At the DFT-PBEsol level, MgPb₃Se₂Te₂ (space group Cmmm) shows a mean atomic volume of 29.1 Å³/atom.